(101)-oriented Zr₅Fe₄Rh surface in P4/mmm, film 9.3 angstroms in thickness by SevenNet-l3i5 (machine-learned potential) → surface energy γ 1.9 J/m^2
(010)-oriented TaPt₂Se₃Te₃ surface in Cm, film 7.7 angstroms in thickness by DFT (PBEsol) → surface energy γ 0.6 J/m^2
(100)-oriented Mg₄PdAl surface in I422, film 16.8 angstroms in thickness by MACE-MPA-0 (machine-learned potential) → surface energy γ 0.9 J/m^2
(001)-oriented Ta₆WMo₅ surface in Immm, film 6.8 angstroms in thickness by r2SCAN meta-GGA → surface energy γ 3.0 J/m^2
(112̄0)-oriented ordered LaTe₀.₇₅S₀.₂₅ surface in R3̄m, film 8.7 angstroms in thickness by r2SCAN meta-GGA → surface energy γ 0.8 J/m^2
(010)-oriented NbVO₅ surface in P2₁/m, film 5.5 angstroms in thickness by DFT (PBEsol) → surface energy γ 0.5 J/m^2
(001)-oriented YAlO₃ perovskite surface, film 7.7 angstroms in thickness by HSE06 hybrid DFT → surface energy γ 1.6 J/m^2
(010)-oriented Be₂Zn₃SSe₄ surface in Cm, film 5.7 angstroms in thickness by PET-MAD-S 1.6+D3(BJ) (machine-learned potential) → surface energy γ 0.6 J/m^2
(110)-oriented Ir₄Co surface in I4/m, film 8.4 angstroms in thickness by HSE06 hybrid DFT (remark: doubtful: it includes the strain energy of another functional's geometry) → surface energy γ 3.4 J/m^2
(110)-oriented VRuRhZn surface in F4̄3m, film 8.4 angstroms in thickness by MACE-MPA-0 (machine-learned potential) → surface energy γ 1.9 J/m^2
YSc2Pd3 in P4/mmm, (110) surface, 7.1 Å film by DFT (PBEsol) → surface energy γ 1.2 J/m^2
(010)-oriented BaSi₂ surface in C2/m, film 4.2 angstroms in thickness by MS1 (remark: doubtful: it includes the strain energy of another functional's geometry) → surface energy γ 0.6 J/m^2
IrCo4Ag3 in P3m1, (11-20) surface, 5.3 Å film by HSE06 hybrid DFT (remark: doubtful: it includes the strain energy of another functional's geometry) → surface energy γ 1.5 J/m^2
(0001)-oriented Ta₅W₂ surface in R3̄m, film 6.5 angstroms in thickness by DFT (PBEsol) → surface energy γ 3.6 J/m^2
(001)-oriented ZrTa₄C₅ surface in I4/mmm, film 11.2 angstroms in thickness by PET-OMAD-S (machine-learned potential) → surface energy γ 1.6 J/m^2
(101)-oriented La₂PdGa₁₀ surface in I4/mmm, film 8.6 angstroms in thickness by PET-OMat-S (machine-learned potential) → surface energy γ 0.7 J/m^2